DFT results

amorphous phase of In-Ga-Zn-O with 3:1:2 cation stoichiometry, O atom (bonded to 2 Ga and 1 Zn; to 1 In and 2 Ga without the defect; 1.88 Å from the defect) at interstitial H (charge -1; as a hydroxyl; nearest metals Zn at 2.2 Å, In at 2.5 Å, In at 2.7 Å, Ga at 3.3 Å and Ga at 3.3 Å)
functional: LAK on r2SCAN geometries
remark: such values missed their lab check; a learned potential made the glass; the structure isn't a minimum in HSE06; it may ionize in a larger cell; metals trap two of the electrons, and in HSE06 such forms are almost never as stable as charge +1; includes a lasting rearrangement of the glass
¹⁷O quadrupole coupling C_Q (eQV_zz/h): 3.92 MHz

loss of one Cl atom from adsorbed SiClOCH<sub>3</sub> to the surface, forming SiOCH<sub>3</sub>* and Cl*, on Si-terminated NbSi<sub>2</sub>(10-12)
functional: optB88-vdW//rev-vdW-DF2
remark: the same calculation in rev-vdW-DF2 missed its lab check
E<sub>TS</sub> − E<sub>IS</sub>, with the adsorbed reactant as initial state: 0.52 eV

amorphous Al<sub>2</sub>O<sub>3</sub> with a surface OH density of 7.2 nm⁻², C atom (bonded to 2 N, and to Al of the surface) of intact adsorbed 1,3-dimethylimidazol-2-ylidene, coverage 0.90 × 10¹⁴ cm⁻²
functional: HSE06 ΔSCF on r2SCAN+rVV10 geometries
remark: not checked against measurements; one small patch, and a learned potential made the glass; the surface is metastable, as it has a lower form
core-level C 1s binding-energy shift (relative to C bonded to 2 N in gaseous IMe): 1.30 eV

reaction Ir(acac)3(g) + AlH3(N(CH3)3)(g) → IrAl(s) + 6 C2H4(g) + 3 HCHO(g) + HCN(g) + 2 CO(g) + H2O(g), acac: acetylacetonate
functional: RPBE//rev-vdW-DF2
remark: this method missed its lab check, putting depositions too far uphill
electronic energy of reaction: 4.87 eV
reaction free energy at 200 °C with each gas at 1 bar: -4.43 eV
reaction free energy at 300 °C with each gas at 1 bar: -6.20 eV
reaction free energy at 400 °C with each gas at 1 bar: -7.94 eV